Calculated properties

Calculations on the reaction RuCl2(CO)3* → RuCl(CO)3* + Cl* on Ru(0001) precovered with 11.8 Si per nm² (1.02 nm² cell) with RPBE//rev-vdW-DF2 (remark: the surface itself rearranges; an adsorbed state may be short-lived; it may split as it lands; the layer has a lower arrangement that the search missed; an earlier saddle may be higher) yield an activation barrier from the adsorbed reactant of 0.02 eV.